Compound & Symmetry & Case & Method & Remark & Result \\
\hline
N on O's site in amorphous In-Ga-Zn oxide (In:Ga:Zn = 2:1:3) & - & at an O site originally bonded to Ga at 1.86 Å, Zn at 1.95 Å, Ga at 1.95 Å & DD-PBE0 & a learned potential made the glass; not checked against measurements, and a related check on crystals missed; a single hole may be bound too weakly; one site in one model & donor ionization energy (0/+) 0.31 eV; E(0/+) - E_VBM 2.69 eV \\
wurtzite GaN & - & F_i-Mn_Ga, charge 0, spin 3/2, about Cs symmetry, nucleus: F with 1 Mn at 1.82 Å and 2 Ga at 2.04 Å, part of the defect, 1.82 Å from the atom with the most spin & r2SCAN on HSE06 geometries & - & net unpaired spin inside the atomic Voronoi polyhedron 0.010 electrons \\
amorphous In-Ga oxide (In:Ga = 2:1) & - & In atom (bonded to 5 O and 1 H; to 6 O without the defect; 2.02 Å from the defect) at an O vacancy holding one H (charge +1; as H on metal; the missing O was bonded to 3 In and 1 Ga; nearest metals In at 2.2 Å, In at 2.2 Å, In at 2.2 Å, Ga at 2.3 Å and Ga at 4.0 Å) & HSE06 on r2SCAN geometries & such values missed their lab check, which had only other elements; a learned potential made the glass & nuclear quadrupole interaction constant C_Q(¹¹⁵In) 148 MHz \\
tantalum at the Σ9 (114)[1-10] symmetric tilt grain boundary in fcc iridium & - & solute on the Ir site 0.8 Å away from the interface plane, boundary area of 1.25 nm² per solute atom & DFT (r2SCAN) & this method missed its lab check & energy of the segregated solute minus that of the solute on a substitutional site in bulk Ir -0.34 eV \\
short-circuited Pt(111)/Hf0.5Zr0.5O2(111)/Pt(111) capacitor with the film in the ferroelectric Pca2_1 phase & - & 6 cation planes thick, ordered alloy, fcc Pt strained to fit the film, abrupt single-domain model, polarization counted from cubic fluorite, polarized from bottom to top, with one O vacancy just above cation plane 4 from the bottom (by its place in the cubic fluorite), on a site that is fourfold in the bulk, one per 45 Å², neutral cell & LDA on r2SCAN+rVV10 geometries & not checked against measurements; an electrode reconstructed; includes a change in the film far from the defect & vacancy formation energy E_f (O2 reference at 0 K, no correction) 6.17 eV \\
gaseous TiCl4(py) & - & name: tetrachloro(pyridine)titanium & G0W0@ωB97X-D3(BJ)//ωB97X-D3(BJ) & not checked against measurements & vertical ionization energy from occupied level 1 (counted from the HOMO, degenerate levels as one) 10.4 eV; vertical ionization energy from occupied level 2 (counted from the HOMO, degenerate levels as one) 10.7 eV; vertical ionization energy from occupied level 3 (counted from the HOMO, degenerate levels as one) 10.7 eV; vertical ionization energy from occupied level 4 (counted from the HOMO, degenerate levels as one) 11.0 eV; vertical ionization energy from occupied level 5 (counted from the HOMO, degenerate levels as one) 11.3 eV; vertical ionization energy from occupied level 6 (counted from the HOMO, degenerate levels as one) 11.3 eV \\
Pd-doped Σ7(111) twist grain boundary in fcc Cu & - & area per solute atom of 1.16 nm² & DFT (r2SCAN) & not checked against measurements & solute segregation energy at the fracture surface, lowest-energy site of both surfaces, relative to a substitutional site in bulk Cu (negative means attraction to the surface) -0.20 eV \\
SiHCl3 adsorbed on Co/Si-terminated CoSi(100) precovered with 4.3 PF3 per nm² & - & 1.17 nm² cell & optB88-vdW//rev-vdW-DF2 & the same calculation in rev-vdW-DF2 missed its lab check on clean surfaces; an adsorbed state may be short-lived & chemisorption or physisorption energy (negative if bound) -0.81 eV \\
TiRu & #221 & vacancy-mediated migration of germanium, substitutional on the Ru site, paired with V_Ru & DFT (r2SCAN) & - & net atomic charge of Ge from Bader analysis, lowest-energy state -1.27 e; μ(Ge) in the lowest-energy state 0 Bohr magnetons; relaxation volume Ω_rel of the lowest-energy state -1.6 Å3; closest Ge-Ti contact in the lowest-energy structure 2.68 Å; closest Ge-Ru contact in the lowest-energy structure 3.03 Å \\
O on C's site near the interface of nitrided SiO2 on the polar faces of 4H-SiC & - & Si-face 4H-SiC(0001)/nitrided SiO2 interface 1, 3.3 Å on the 4H-SiC side & HISS & one site in one model; shallow levels aren't counted & thermodynamically stable charge state with E_F at the 4H-SiC valence band maximum 2 e; equilibrium defect charge with E_F aligned to the bottom of the conduction band of 4H-SiC 0.00 e \\
AlRu & #221 & H_i, structure type: CsCl, supercell size: 108 sites & DFT (r2SCAN) & - & max. elastic dipole eigenvalue P_max 4.7 eV \\
non-crystalline HfOF2 & - & reaction Hf* + 4 F* + 3 C2H6(g) → Hf vacancy + HfF(C2H5)3(g) + 3 HF(g) at a top Hf atom (originally bonded to 6 F), lateral cell area of 1.39 nm² & rev-vdW-DF2//r2SCAN+rVV10 & r2SCAN+rVV10 missed its lab check on which materials etch; one site of one small amorphous model & overall reaction energy per atom removed 9.54 eV \\